Calculations on MoAu2 [#191] with WC (remark: doubtful: it includes the strain energy of another functional's geometry) yield a heat of formation of 0.31 eV per atom. With BEEF-vdW, we obtain for Sn9Ge3Si8 [#5] a heat of formation of 0.15 eV per atom. With LDA, we obtain for Hf8Ir4As3P [#8] (remark: doubtful: it includes the strain energy of another functional's geometry) a heat of formation of -0.97 eV per atom. With GGA-PBEsol, we obtain for KBi2NbO6 [R3] a heat of formation of -1.90 eV per atom. With r2SCAN+rVV10, we obtain for FeSnPb2O6 [#148] (R-3 configuration, 100% heteroatomic pairs) a heat of formation of -1.48 eV per atom. Calculations on LaMnCuP2 [F222] with r²SCAN (remark: doubtful: it includes the strain energy of another functional's geometry) yield a heat of formation of -0.88 eV per atom. With LAK, we obtain for Ca2Ti2O5 [P4/mmm] a heat of formation of -3.17 eV per atom. Calculations on CrRhPtPd [#99] with MACE-MPA-0 (machine-learned potential) yield a heat of formation of -0.15 eV per atom.